First-principles data

At the r²SCAN level, Ir3In2S2 (R-3m) shows a mean Bader charge (Ir) of -0.30 e, a mean Bader charge (In) of 1.00 e and a mean Bader charge (S) of -0.55 e.

At the r²SCAN level, Th(BH4)3 (Fm-3c) shows a sizes of spin moments (with spin-orbit coupling, Th) of 0.17 μB and a net spin moment (with spin-orbit coupling) of 0.72 μB per formula unit.